DFT results

PBEsol gives Zn2LaPtGa in I4mm, #107 a density of states within about 0.2 eV of the Fermi level of 0.626 states/eV per atom, a Drude plasma energy (mean over directions) of 5.186 eV, a Drude plasma energy (in the basal plane) of 5.269 eV, a Drude plasma energy (along c) of 5.016 eV, a resistivity times mean free path, ρλ (mean over directions) of 10.81 10⁻¹⁶ Ω m² and a resistivity times mean free path, ρλ (in the basal plane) of 10.14 10⁻¹⁶ Ω m².

vdW-DF-cx predicts that V4Ta in R-3m has a density of states within about 0.2 eV of the Fermi level of 1.654 states/eV per atom.

LDA gives RuCuGa2 in P4/mmm, #123 a density of states within about 0.2 eV of the Fermi level of 0.496 states/eV per atom.

PBEsol gives ZnSnBi2 in I-42d a density of states within about 0.2 eV of the Fermi level of 0.098 states/eV per atom, a shear modulus (Hill average) of 15.90 GPa, a Young's modulus (Hill average) of 42.12 GPa, an elastic constant C11 of 53.02 GPa, an elastic constant C12 of 33.44 GPa and an elastic constant C13 of 32.90 GPa.

PBEsol predicts that Ta3VN2 in P3m1, #156 has a density of states within about 0.2 eV of the Fermi level of 0.445 states/eV per atom, a shear modulus (Hill average) of 131.7 GPa, a Young's modulus (Hill average) of 340.8 GPa, an elastic constant C11 of 470.1 GPa, an elastic constant C12 of 133.6 GPa and an elastic constant C13 of 206.9 GPa.

r²SCAN+SOC gives SrLaAgCu in F-43m a density of states within about 0.2 eV of the Fermi level of 0.755 states/eV per atom and a mean Fermi velocity of 4.243 10⁵ m/s.

PBEsol gives BaScB2O6 in R-3 a density of states within about 0.2 eV of the Fermi level of 0.539 states/eV per atom, a shear modulus (Hill average) of 26.55 GPa, a Young's modulus (Hill average) of 71.89 GPa, an elastic constant C11 of 185.5 GPa, an elastic constant C12 of 75.81 GPa and an elastic constant C13 of 51.51 GPa.

r²SCAN+D3(BJ) gives ZnSi in P2_1/m, #11 a density of states within about 0.2 eV of the Fermi level of 0.187 states/eV per atom.

PBEsol predicts that LaAuGa6 in P4/mmm (at 5 GPa) has a density of states within about 0.2 eV of the Fermi level of 0.256 states/eV per atom.

r²SCAN predicts that Sc2AgSi2 in P4/mbm, #127 has a density of states within about 0.2 eV of the Fermi level of 0.462 states/eV per atom.

LDA gives ZrVLi in P4/nmm, #129 (at 2.5 GPa) a density of states within about 0.2 eV of the Fermi level of 0.778 states/eV per atom.

OFR2 gives Ti4Cr in I4/m, #87 a density of states within about 0.2 eV of the Fermi level of 1.361 states/eV per atom.